Calculated properties

transition-state theory on optB88-vdW//r²SCAN+rVV10 (no better than guessing on published processes) gives the initial uptake of (cyclopentadienyl)trimethoxohafnium with no inhibitor on a-WO3 vs. a-SiO2 substrate pair (the former modeling W native oxide with 4.1 OH/nm², the latter with 4.1 OH/nm²) (p_precursor = 10 Pa) (remark: r2SCAN+rVV10 missed its lab check on sticking probabilities; first steps on ideal surfaces, not a film's selectivity; one patch of a glass that a learned potential made; the slab has a lower form; this approach missed its lab check on selectivity; uptake on oxidised W may be too high) a log10 of the uptake rate on oxidised W over that on SiO2 (150 °C) of 0.0, a log10 of the uptake rate on oxidised W over that on SiO2 (250 °C) of 0.0 and a log10 of the uptake rate on oxidised W over that on SiO2 (350 °C) of 0.1.